{"formula": "GaZr2C", "sg": "No. 160", "case": "(11-20) face, film thickness 4.9 Å", "xc": "PBEsol", "work function [eV]": 3.41}
{"formula": "Zr6NO2", "sg": "No. 58", "case": "(001) face, film thickness 9.7 Å", "xc": "HSE06", "work function [eV]": 2.84}
{"formula": "Al2Pt4LaMg", "sg": "No. 166", "case": "(11-20) face, film thickness 6.4 Å", "xc": "HSE06", "work function [eV]": 3.98}
{"formula": "SbSeCl", "sg": "No. 186", "case": "two-dimensional crystal, 3L", "xc": "GAM", "remark": "doubtful", "work function [eV]": 6.57}
{"formula": "NbTa2P3", "case": "(10-10) surface slab, ~10 Å thick ({11-20} of the parent hexagonal lattice)", "xc": "HSE06", "work function [eV]": 4.04}
{"formula": "Ni4Pd4Rh", "sg": "No. 139", "case": "(110) face, film thickness 11.2 Å", "xc": "r²SCAN+rVV10", "work function [eV]": 4.92}
{"formula": "IrTiP", "sg": "No. 189", "case": "(10-10) face, film thickness 5.4 Å", "xc": "r2SCAN", "work function [eV]": 4.28}
{"formula": "Ti3Al", "sg": "P63/mmc", "case": "(10-11) surface, 10.1 Å film", "xc": "PBEsol", "work function [eV]": 4.03}
{"formula": "Ca2Cu2Ga", "sg": "C2/c", "case": "(010) surface, 11.1 Å film", "xc": "HSEsol", "work function [eV]": 3.15}
{"formula": "FeCo5", "sg": "P4/mmm", "case": "(110) surface, 3.5 Å film", "xc": "PBEsol", "work function [eV]": 4.74}
{"formula": "GaRhSr2", "sg": "No. 160", "case": "(11-20) face, film thickness 10.7 Å", "xc": "r2SCAN", "work function [eV]": 2.84}
{"formula": "PdTeI", "sg": "No. 131", "case": "(001) face, film thickness 11.2 Å", "xc": "LDA", "remark": "doubtful", "work function [eV]": 5.62}
{"formula": "YScIr", "sg": "Pnma", "case": "(001) surface, 12.8 Å film", "xc": "PBEsol", "work function [eV]": 3.05}
{"formula": "CuPt4", "sg": "No. 87", "case": "(110) face, film thickness 4.3 Å", "xc": "r2SCAN", "work function [eV]": 5.56}
{"formula": "PdNi4", "sg": "C2/m", "case": "(100) surface, 10.8 Å film", "xc": "LDA", "work function [eV]": 4.91}
{"formula": "ZnIr3V2", "sg": "No. 123", "case": "(110) face, film thickness 7.9 Å", "xc": "r2SCAN", "work function [eV]": 4.97}